{"compound": "Ga3Co2", "space_group": "P-3m1", "method": "HSE06", "E_f [eV atom⁻¹]": 0.00}
{"compound": "PtFeTiLi", "space_group": "F-43m", "method": "LDA", "remark": "doubtful: it includes the strain energy of another functional's geometry", "E_f [eV atom⁻¹]": -0.42}